DFT results

a collision-limit estimate on CCSD(T)//PBE0-D3(BJ) run on gas-phase reaction SbH2(SiMe3) → SbH2 + SiMe3 (remark: not checked against measurements) finished: upper-bound log10 k(p→∞) at 200 °C, with k in s⁻¹ = -10.3, upper-bound log10 k(p→∞) at 300 °C, with k in s⁻¹ = -5.4, upper-bound log10 k(p→∞) at 400 °C, with k in s⁻¹ = -2.0
r2SCAN+rVV10 run on Pca2_1 HfO2 (001) slab in vacuum (6 cation layers), polar c axis, 1 O replaced by N on the positive surface and 1 by F on the negative surface per 26 Å² cell (remark: not checked against measurements) finished: polar displacement at the film center normalized to the bulk value (along the bulk polar direction) = 110 %, magnitude of the cation off-centring relative to the anions, parallel to the surface, at the centre of the film = 0.013 Å, polar displacement Δz (cation minus anion) in the central layers of the slab, toward the positive surface = 0.317 Å
transition-state theory on optB88-vdW//r2SCAN+rVV10 run on bare Mo(110) slab, reaction Mo(NtBu)2(NMe2)2 → Mo(NtBu)2(NMe2)* + NMe2* (Mo(NtBu)2(NMe2)2 = bis(tert-butylimido)bis(dimethylamido)molybdenum) at a full inhibitor layer of aniline (bound by aniline → C6H6N* + ½ H2; 2.6 per nm²), supercell area 1.54 nm², p_gas = 10 Pa (remark: not checked against measurements; from a constrained structure, not a true saddle; the final products' energy is unknown; with estimated vibrations) finished: base-10 logarithm of the per-site net rate in s⁻¹ at 150 °C, assuming no competing reactions = -33.4, base-10 logarithm of the per-site net rate in s⁻¹ at 250 °C, assuming no competing reactions = -28.5, base-10 logarithm of the per-site net rate in s⁻¹ at 350 °C, assuming no competing reactions = -25.1
HSE06 on r2SCAN geometries run on InGaZnO4 quenched into the amorphous state at 270 K ps⁻¹, O atom (bonded to 2 In and 1 Ga; 3.69 Å from the defect) at interstitial H (charge -1; as a hydroxyl; nearest metals Ga at 2.5 Å, Zn at 2.6 Å, Zn at 2.7 Å, In at 2.7 Å and Zn at 2.8 Å) (remark: such values missed their lab check; a learned potential made the glass; it may ionize in a larger cell; metals trap two of the electrons, and in HSE06 such forms are almost never as stable as charge +1; includes a lasting rearrangement of the glass) finished: electric quadrupole coupling constant C_Q of the O-17 nucleus = 4.15 MHz